Computed values

rhombohedral MgIn2SnO6 (R3, #146) by DFT (r2SCAN) => wavenumber of the most intense Raman band 636 cm-1, percent area of the most intense Raman band 20, Raman scattering efficiency of the most intense mode 48 ×10⁻⁹ per cm per sr, Raman efficiency summed over all modes 240 ×10⁻⁹ per cm per sr, mean ε∞ 4.02
monoclinic ZnSiP (C2/m, #12) by HSE06 + SOC => σ/τ in the direction of maximum conductivity at zero doping and T = 300 K 0.0029 ×10¹⁸ per Ω m s, σ/τ in the direction of maximum conductivity at zero doping and T = 600 K 0.25 ×10¹⁸ per Ω m s, σ/τ in the direction of maximum conductivity at zero doping and T = 900 K 1.4 ×10¹⁸ per Ω m s, second-largest principal value of intrinsic σ/τ at 300 K 0.0014 ×10¹⁸ per Ω m s, second-largest principal value of intrinsic σ/τ at 600 K 0.12 ×10¹⁸ per Ω m s, second-largest principal value of intrinsic σ/τ at 900 K 0.67 ×10¹⁸ per Ω m s